{"formula": "Bi3GeS6(010)", "sg": "Cmc21, No. 36", "case": "top layer S, then 2 Bi (out of 3 Bi) and Ge", "xc": "r2SCAN+rVV10", "workfunction [eV]": 3.90}
{"formula": "NbP", "sg": "P-6m2", "case": "(10-11) surface, ending in P over Nb", "xc": "DFT (r2SCAN)", "workfunction [eV]": 4.49}